First-principles data

Compound	Space group	Method	Calculated band-gap energy [eV]
Cs$_3$Rb$_4$NaCl$_8$	R-3m	HSE06	6.06
LiBa$_2$As$_2$	C2/m	r2SCAN+rVV10	0.89